Simulation summary

Crystal & Functional & Remark & log10 of the rate constant for desorption in s⁻¹ at 200 °C & log10 of the rate constant for desorption in s⁻¹ at 300 °C & log10 of the rate constant for desorption in s⁻¹ at 400 °C \\
\hline
adsorbed H$_{2}$O on the Al/Cu-terminated (001) facet of the η2 phase of CuAl (lattice parameters a > c > b) & detailed balance with unit sticking on r²SCAN+rVV10//rev-vdW-DF2 & the same calculation in rev-vdW-DF2 missed its lab check on binding energies & 6.8 & 8.3 & 9.3 \\
ZrBr$_{4}$ at Al-terminated ZrAl$_{3}$(110) (D0₂₃ phase) & detailed balance with unit sticking on optB88-vdW//rev-vdW-DF2 & the same calculation in rev-vdW-DF2 missed its lab check on binding energies & -8.2 & -3.7 & -0.6 \\
adsorbed AlH(CH$_{3}$)Cl on Al-terminated NiAl(100) & detailed balance with unit sticking on rev-vdW-DF2 & this method missed its lab check on binding energies & -8.7 & -4.2 & -1.0 \\